DFT results

Calculations on the (C_O–C_Si) defect complex in alpha-quartz SiO2 (charge +1, spin 1/2, about C1 symmetry, nucleus: O with 1 C at 1.33 Å and 1 Si at 1.67 Å, 1.33 Å from the atom with the most spin) with HSE yield a principal component of A(¹⁷O) with the smallest absolute value of 10.1 MHz, an intermediate-magnitude principal value of the ¹⁷O hyperfine tensor of 12.3 MHz, a ¹⁷O principal hyperfine coupling constant (largest in magnitude) of -79.5 MHz and a core spin-polarisation contribution to A_iso(¹⁷O) of 23.8 MHz.
Calculations on BH2* → BH* + H* on Ir(111) with r2SCAN+rVV10//rev-vdW-DF2 (remark: the same calculation in rev-vdW-DF2 missed its lab check) yield a barrier height from the adsorbed reactant to the transition state of 0.03 eV.
Calculations on MoO2Cl2 adsorbed on a full inhibitor layer of (dimethylamino)trimethylsilane (bound by SiMe3(NMe2) + H* → SiC3H9* + C2H7N; 2.7 per nm²), less one molecule per cell, on amorphous MoO3 with 4.1 OH/nm² (model of the native oxide on Mo) (cell footprint 1.46 nm²) with transition-state theory on HSE06-D3(BJ)//r2SCAN+rVV10 (remark: not checked against measurements; one patch of a glass that a learned potential made; with estimated vibrations) yield an Arrhenius desorption activation energy of the intact molecule at 400 °C of 0.97 eV, a log10 k_des (k_des in s⁻¹) for desorption of the intact molecule at 250 °C of 8.7, a log10 k_des (k_des in s⁻¹) for desorption of the intact molecule at 400 °C of 10.8 and a log10 k_des (k_des in s⁻¹) for desorption of the intact molecule at 550 °C of 12.1.
With HSE06 on r2SCAN geometries, we obtain for an O atom (bonded to 3 In; 3.97 Å from the defect) at interstitial H (charge -1; as a hydroxyl; nearest metals In at 2.3 Å, In at 2.6 Å, In at 2.7 Å, In at 2.8 Å and In at 3.0 Å) in amorphous In2O3 (remark: such values missed their lab check; a learned potential made the glass; it may ionize in a larger cell; metals trap two of the electrons, and in HSE06 such forms are almost never as stable as charge +1; includes a lasting rearrangement of the glass) a ¹⁷O quadrupole coupling C_Q (eQV_zz/h) of 4.72 MHz.
Calculations on an isolated pair of neutral Na and Pb atoms (lowest electronic state found, the interaction energy over the bare nuclei's repulsion) with scalar-relativistic r2SCAN (remark: not checked against measurements; lacks spin-orbit coupling, which matters here) yield a φ(r = 2.6 Å) of -0.000211.
With r²SCAN, we obtain for the H–vacancy complex in Au (Fm-3m) (H adjacent to 3 Au) (remark: rough, from a coarse k-mesh) a V_rel of -3.8 Å3.
With r2SCAN with semicore states, we obtain for an O atom (bonded to 3 In and 1 Ga at 2.07 to 2.27 Å) in In-Ga-O in the amorphous phase (In:Ga at. ratio 2:1) (pristine structure from quench run 2) (remark: such values missed their lab check; a learned potential made the glass) a ¹⁷O quadrupole coupling C_Q (eQV_zz/h) of -3.38 MHz.
With transition-state theory on HSE06-D3(BJ)//r2SCAN+rVV10, we obtain for the reaction O-Hf(NEtMe)3* + H2O → O-Hf(NEtMe)2(OH)* + HNEtMe (co-reactant's ligand exchange; following O-H* + Hf(NEtMe)4 → O-Hf(NEtMe)3* + HNEtMe; the grafted Hf is bonded to one O and two OH of the surface) on α-phase Al2O3(0001) surface after hydroxylation, with an areal density of bridging OH of 15.3 nm⁻² (cell cross-section 1.37 nm² parallel to the surface) (remark: r2SCAN+rVV10 missed its lab check on barriers) a log10 of the rate constant in s⁻¹ from the adsorbed state at 300 °C of 6.0 and a log10 of the rate constant in s⁻¹ from the adsorbed state at 400 °C of 7.0.
Calculations on an O vacancy holding one H (charge 0; as H on metal; the missing O was bonded to 3 In and 1 Zn; nearest metals Zn at 2.1 Å, In at 2.1 Å, In at 2.2 Å, In at 2.4 Å and In at 3.4 Å) in In-Zn-O in the amorphous phase (In:Zn at. ratio 5:1) with LAK on r2SCAN geometries (remark: not checked against measurements; a learned potential made the glass; it may ionize in a larger cell; this form is never the stable one in HSE06) yield a root-mean-square width of the entire electron spin resonance spectrum arising from indium, gallium and hydrogen hyperfine interactions of 447.1 mT, a second-moment width √M2 of the full In, Ga and H ESR hyperfine envelope omitting the nucleus with the largest share of M2 of 10.7 mT and an unpaired-spin participation ratio relative to the cell size (about 170 atoms) of 0.035.
With HSE, we obtain for the (Va_Ga–H_i) defect complex in InGaZnO4 (P2/m) (no cation disorder, lowest-energy defect geometry at each charge) (remark: not checked against measurements) a min eig(Pij), elastic dipole tensor, q = -2, EF − E_VBM = 0 (positive for expansion) of -2.1 eV, an elastic dipole tensor, middle principal component, q = -2, EF at VBM, positive if the defect expands the lattice of 4.7 eV and an elastic dipole tensor, max. principal value (q = -2, EF at VBM, > 0 for expansion) of 9.4 eV.
With scalar-relativistic r2SCAN, we obtain for the isolated neutral Zr–Ta diatomic system (lowest unrestricted SCF solution located) a S² expectation value at an internuclear distance of 1.4 Å of 0.75, a S² expectation value at an internuclear distance of 1.5 Å of 0.75, a S² expectation value at an internuclear distance of 1.6 Å of 0.75, a S² expectation value at an internuclear distance of 1.8 Å of 1.77 and a S² expectation value at an internuclear distance of 2 Å of 1.77.
Calculations on gaseous SiCl3(NHMe)⁻ (doublet, anion of: trichloro(methylamino)silane) with ωB97X-D3(BJ) yield a most positive spin population of an individual chlorine atom from Hirshfeld analysis of 0.18 and a Hirshfeld spin population on the methylamido ligand of 0.04.
Calculations on one N2 molecule in sp²-bonded amorphous phase of BN with transition-state theory on r2SCAN+rVV10 (remark: not checked against measurements; the glass is a bond-switching model; for the intact gas, which may also react with the glass; may be too low, as a cell with no path isn't counted; uncertain by an order of magnitude or more; a real film may be far more permeable) yield a log10 of the permeability coefficient in mol/(m·s·Pa) at infinite dilution and 25 °C, median over 3 simulation cells of -43.5, a log10 of the permeability coefficient in mol/(m·s·Pa) at infinite dilution and 200 °C, median over 3 simulation cells of -33.1 and a log10 of the permeability coefficient in mol/(m·s·Pa) at infinite dilution and 400 °C, median over 3 simulation cells of -27.8.
Calculations on the isolated neutral Sb–Ba diatomic system (minimum-energy electronic state among those found) with scalar-relativistic r2SCAN yield an energy gap between the two lowest electronic configurations found at 1.2 Å of 0.94 eV, an energy gap between the two lowest electronic configurations found at 1.3 Å of 0.91 eV, an energy gap between the two lowest electronic configurations found at 1.4 Å of 0.59 eV, an energy gap between the two lowest electronic configurations found at 1.5 Å of 0.21 eV, an energy gap between the two lowest electronic configurations found at 1.6 Å of 0.13 eV and an energy gap between the two lowest electronic configurations found at 1.8 Å of 0.61 eV.
With rev-vdW-DF2//r2SCAN+rVV10, we obtain for CF/monolayer MoS2, freestanding (intact molecule, surface coverage 0.72 nm^-2) (remark: not checked against measurements) an Ead (negative values indicate attraction to the surface) of -0.65 eV.
Calculations on the reaction H2O2 + In(OH)2(AsH2)(H2O) → H2O + In(OH)2(OAsH2)(H2O) in aqueous solution (1 M undissociated species in pure water, implicit solvent only) with ωB97M-V/C-PCM//B3LYP-D4 (remark: checked against only a few measurements) yield a reaction free energy at 25 °C of -247.3 kJ/mol.
Calculations on a Ga atom (with a share of the trapped electrons; neighbours O at 1.82, 1.86 and 1.91 Å; nearest metal In at 2.71 Å; 1.48 Å from the defect) at an O vacancy (charge 0; the missing O was bonded to 1 In, 1 Ga and 2 Zn; nearest metals Ga at 1.5 Å, In at 2.0 Å, Zn at 2.1 Å, Zn at 2.8 Å and Zn at 2.9 Å) in amorphous In-Ga-Zn oxide (In:Ga:Zn = 5:1:6) with HSE06 ΔSCF on r2SCAN geometries (remark: not checked against measurements; a learned potential made the glass) yield a Ga 2p core-level binding energy shift relative to the Ga average in the defect-free film of -0.59 eV.
Calculations on CH2C(CH)CH2* → CH2C(C)CH2* + H* on Ru(10-11) with optB88-vdW//rev-vdW-DF2 (remark: the same calculation in rev-vdW-DF2 missed its lab check) yield a barrier height from the adsorbed reactant to the transition state of 0.33 eV.
With harmonic transition-state theory on RPBE//rev-vdW-DF2, we obtain for HCOOH* → HCOO* + H* on Ni(111) a 200 °C forward rate constant, log10(k/s⁻¹) of 9.9, a 300 °C forward rate constant, log10(k/s⁻¹) of 10.5, a 400 °C forward rate constant, log10(k/s⁻¹) of 10.9, a log10 of the reverse rate constant in s⁻¹ at 300 °C, per site at unit coverages of 6.0 and a log10 of the fraction of gas-phase collisions with the surface that lead to reaction at 300 °C of -5.7.
With HSE, we obtain for the point defect Va_O in HfO2 (Pca21) (charge +1, spin 1/2, on the O site with 3 Hf at a mean 2.10 Å, about C1 symmetry, nucleus: O with 3 Hf at 2.05 to 2.14 Å, 3.24 Å from the atom with the most spin, mean of 2 alike) (remark: the electron may be partly the host's own) a principal component of A(¹⁷O) with the smallest absolute value of -8.77 MHz, an intermediate-magnitude principal value of the ¹⁷O hyperfine tensor of -8.98 MHz, a ¹⁷O principal hyperfine coupling constant (largest in magnitude) of -19.8 MHz and a core spin-polarisation contribution to A_iso(¹⁷O) of 2.66 MHz.
Calculations on the gas-phase reaction Si(OCH3)3(CH2CH2CH3) + cyclo[NHSiH2NHSiH2] → Si(OCH3)2(CH2CH2CH3)(cyclo[NSiH2NHSiH2]) + CH3OH (second reactant: a molecular model of a silazane ring of two Si; surface modeled: silicon nitride) with ωB97M-V//ωB97X-D3(BJ) (remark: not checked against measurements; a structure keeps a stray imaginary mode) yield a ΔH‡ (298 K, singlet path, vs. separated reactants) of 113.7 kJ/mol.
Calculations on one Ag atom on free-standing pristine monolayer 1H-WSe2, at 6% biaxial tension (at the transition state for passing through) with r2SCAN+rVV10 yield a deformation energy of the sheet of 3.75 eV.
With r²SCAN, we obtain for interstitial F in amorphous Ga2O3 (at a site where it rests at charge -1 as a fluoride ion, with F bonded to Ga at 2.07 Å, Ga at 2.18 Å, Fermi level at the conduction band minimum, against ½F2) (remark: a learned potential made the glass; not checked against measurements; one site in one model) a formation energy in charge state -1 of -3.52 eV.
With LAK on r2SCAN geometries, we obtain for an O atom (bonded to 3 Ga at 1.86 to 2.02 Å) in amorphous InGaZnO_x (In/Ga/Zn molar ratio 1/4/1) (pristine structure from quench run 1) (remark: such values missed their lab check; a learned potential made the glass) a ¹⁷O quadrupole coupling C_Q (eQV_zz/h) of 4.38 MHz.
Calculations on polar orthorhombic (Pca21) HfO2 with Y on 6.25% of the cation sites, Gd on 6.25% of the cation sites and compensating vacancies on 3.12% of the O sites (stress-free, one quasi-random Hf28Y2Gd2O62 cell, single domain, axis 1 the long one and 3 along the polarization as counted from fluorite) with HSE (remark: not checked against measurements) yield a d33 of -0.9 pm/V, a d31 of -1.1 pm/V, a d32 of -2.0 pm/V, a d15 of 0.2 pm/V, a d24 of 6.9 pm/V and a film piezoelectric modulus d33,f under substrate clamping, along c of -1.83 pm/V.
Calculations on a single Au adatom on W(110) with r2SCAN+rVV10 yield a distance to the closest W atom at the energetically most favorable site of 2.68 Å, a height h at the preferred adsorption site, above the top atom of the clean surface of 2.10 Å, a net Bader charge at the lowest-energy adsorption site of -0.55 e and an adatom spin moment magnitude (Hirshfeld) at the preferred adsorption site of 0.00 Bohr magnetons.
With ωB97M-V/SMD//B3LYP-D4 with no outer waters, we obtain for aqueous [Ge(C2H5O2)(OH)3] (tetrahedral, singlet, ligand bound by 1 alcohol O, protonated at alcohol O; ligand, in any protonation state: ethylene glycol) a Wiberg bond order from Ge to the ligand's alcohol O of 0.73, a Ge–OH Wiberg bond index (min) of 0.76 and a max. WBI(Ge–OH) of 0.77.
Calculations on the gas-phase dissociative electron attachment e⁻ + B(NHMe)3 → B(NHMe)2⁻ + NHMe with PBE0-D3(BJ)//ωB97X-D3(BJ) (remark: not checked against measurements) yield a thermochemical threshold Eth(0 K) of 4.85 eV.
With CCSD(T)//ωB97X-D3(BJ), we obtain for electron-impact cracking of HfOF gas to HfF⁺ + O + 2e⁻ (remark: not checked against measurements) a thermochemical threshold Eth(0 K) of 14.42 eV.
With ωB97X-D3(BJ), we obtain for gaseous RuBr2(CO)2 (name: dibromodicarbonylruthenium) a Hirshfeld charge on Ru of 0.42 e, a Hirshfeld charge per Br atom of -0.25 e and a Hirshfeld charge q(CO) of each carbonyl ligand of 0.04 e.
With RPBE//r2SCAN+rVV10, we obtain for the etch step (*Ge)2(*GeH)GeH + NH3(g) → (*Ge)2GeH(NH2) + *GeH2 (NH3 breaking the Ge-Ge dimer bond) on H-terminated Ge(100)-(2×1) (one H per dimer atom) (computational cell spanning 1.28 nm² in the surface plane) (remark: not checked against measurements) an initial-state adsorption energy Ead (negative for binding) of 0.08 eV, an energy of reaction (infinitely separated reactants to product) of 0.79 eV and an energy of reaction from isolated reactants to product at the most favorable site sampled of 0.70 eV.
With r2SCAN+rVV10//rev-vdW-DF2, we obtain for the reaction CH2CH* → C2H2* + H* on Hf/N-terminated HfN(100) (remark: the same calculation in rev-vdW-DF2 missed its lab check; the program warned about an electronic state) a barrier height from the adsorbed reactant to the transition state of 0.88 eV.